Computed values

## Hf3ZrN3 (hafnium zirconium nitride) [R3m], (11-20) slab, film 4.8 angstroms in thickness
HSE06 hybrid DFT results
calculated band gap E_g: 0.00 eV

## NiSb2 (nickel diantimonide) [Pa-3], (001) slab, film 6.2 angstroms in thickness
PBEsol+DMFT results
calculated band gap E_g: 0.00 eV

## intermetallic Sr2Zn3 [Cmce]
DFT-LDA results
density of electronic states g(E) within roughly 0.2 eV on either side of the Fermi level: 0.648 states/eV per atom

## chalcopyrite AgAlSe2 [I-42d], Li substituting for Al, 1 in 8
HSE06 hybrid DFT results
remark: doubtful: it includes the strain energy of another functional's geometry
substitution energy E_sub: 2.64 eV

## NbAu2Zn3 [P4/mmm], (101) surface, 5.5 Å film
r2SCAN meta-GGA results
calculated band gap E_g: 0.00 eV

## In2S2Se [R-3m]
MACE-MPA-0+D3(BJ) (machine-learned potential) results
B_0: 49 GPa

## TiSn3S5Se3 [Pm]
HSE06+D3(BJ) results
calculated largest gap near E_F: 0.320 eV
calculated energy of the lowest unoccupied state relative to the highest occupied state: 0.320 eV

## InZnPO [Pmc2_1]
SCAN+rVV10 results
remark: doubtful: it includes the strain energy of another functional's geometry
formation energy: -0.85 eV/atom

## intermetallic Mn4Co5Ni [P4/mmm]
PET-OMat-S (machine-learned potential) results
atomic volume: 11.5 A^3/atom

## intermetallic Ag3Cu [P-6m2], (11-20) slab, film 8.4 angstroms in thickness
HSEsol results
density of electronic states g(E) within roughly 0.2 eV on either side of the Fermi level: 0.215 states/eV per atom

## ScHf6N8 [Fm-3m], neutral O interstitial, 30-atom cell
rev-vdW-DF2 results
density of electronic states g(E) within roughly 0.4 eV on either side of the Fermi level: 0.146 states/eV per atom

## RhCo8S8 (rhodium cobalt sulfide) [I4/mmm], Sn substitutional on Co (SnCo), 1 of 16 replaced
r2SCAN meta-GGA results
substitution energy E_sub: 3.34 eV

## θ-alumina, Re substitutional on Al (ReAl) (4-fold site), Re doping level: 4.17%
r2SCAN meta-GGA results
cell spin magnetic moment: 2 Bohr magnetons
maximum site-projected spin moment: 1.076 Bohr magnetons

## Al2Cu2NiRhHf2 [P-4m2], neutral missing Ni atom (VNi), 32-atom supercell
r2SCAN-L results
density of electronic states g(E) within roughly 0.4 eV on either side of the Fermi level: 0.531 states/eV per atom

## LaRh4In6 [I-42m], (001) surface, 14.9 Å film
HSE06 hybrid DFT results
density of electronic states g(E) within roughly 0.2 eV on either side of the Fermi level: 0.400 states/eV per atom

## Cr3B2 (chromium boride) [P4/mbm], (101) slab, film 8.9 angstroms in thickness
DFT-LDA results
density of electronic states g(E) within roughly 0.2 eV on either side of the Fermi level: 0.897 states/eV per atom

## In4N3As [P3m1], neutral missing N atom (VN) (site 2 of 3), 32-atom supercell
HSE06 hybrid DFT results
calculated energy of the lowest unoccupied state relative to the highest occupied state: 0.000 eV

## intermetallic Ti5AlPb2 [I4/mcm], (101) slab, film 11.6 angstroms in thickness
EV93 results
work function φ: 3.39 eV

## InGaSb2 [Pm], neutral Sb vacancy (site 1 of 6), 24-atom cell, from the pure elements
r2SCAN+SOC results
defect formation energy: 2.57 eV

## Sn3HfS5Se3 [Pm], free-standing 2D crystal, number of layers: 2
rVV10 results
cleavage energy: 0.37 J/m2

## intermetallic PdSn, (110)-oriented film, ca. 10 Å thick
HISS results
remark: doubtful
density of electronic states g(E) within roughly 0.2 eV on either side of the Fermi level: 0.252 states/eV per atom

## intermetallic PtCu2Al [C2/m]
r2SCAN meta-GGA results
density of electronic states g(E) within roughly 0.4 eV on either side of the Fermi level: 0.293 states/eV per atom

## intermetallic Nb8RuIr3Co12 [R-3m]
SevenNet-l3i5 (machine-learned potential) results
elastic tensor component C44: 58.16 GPa
ω_max(Γ) of the simulation cell: 318.6 cm⁻¹
isotropic Poisson ratio (VRH): 0.377
longitudinal sound velocity v_l (polycrystalline): 5.572 km s⁻¹
isotropic aggregate V_S: 2.473 km s⁻¹
Debye temperature (elastic): 347.7 K

## intermetallic V3Cr2Ru [P4/mmm], (110) slab, film 6.2 angstroms in thickness
HSE06 hybrid DFT results
remark: doubtful: it includes the strain energy of another functional's geometry
γ_surf: 3.53 J/m2

## Hf4NbN5 (hafnium niobium nitride) [I4/m], (001) slab, film 4.5 angstroms in thickness
r2SCAN meta-GGA results
γ_surf: 1.54 J/m2

## Sc3HfO [Cm]
HSE06 hybrid DFT results
density of electronic states g(E) within roughly 0.4 eV on either side of the Fermi level: 0.693 states/eV per atom

## TiSTe [R-3m], free-standing 2D crystal, 1L
optB88-vdW results
remark: doubtful: it includes the strain energy of another functional's geometry
formation energy: -1.07 eV/atom

## intermetallic AlCu [P2_1/m]
MS-PBEl results
density of electronic states g(E) within roughly 0.2 eV on either side of the Fermi level: 0.251 states/eV per atom
mean carrier speed at the Fermi energy: 10.08 10⁵ m/s

## RbSr2BiO5 (rubidium strontium bismuth oxide) [Immm], (100) slab, film 8.5 angstroms in thickness
MS-PBEl results
remark: doubtful: it includes the strain energy of another functional's geometry
γ_surf: 0.55 J/m2

## Ti4CoCu3 [I4mm], (100) surface, 8.6 Å film
DFT-LDA results
density of electronic states g(E) within roughly 0.2 eV on either side of the Fermi level: 0.862 states/eV per atom

## intermetallic NiAu2 [C2/m], (001) slab, film 20.1 angstroms in thickness
HISS results
calculated band gap E_g: 0.00 eV

## Mg2YBiO6 (magnesium yttrium bismuth oxide) [R3], neutral missing Y atom (VY), relative to the pure elements, supercell of 40 atoms
DFT (PBEsol) results
defect formation energy: 13.71 eV